Simulation summary

DFT (r2SCAN) run on Ni9RuGa2 in P4/mmm finished: ⟨q_Bader⟩(Ni) = -0.09 e, ⟨q_Bader⟩(Ru) = -0.03 e, ⟨q_Bader⟩(Ga) = 0.43 e
DFT (r2SCAN) run on TiNi14Si in P4/mmm finished: ⟨q_Bader⟩(Ti) = 1.42 e, ⟨q_Bader⟩(Ni) = -0.13 e, ⟨q_Bader⟩(Si) = 0.40 e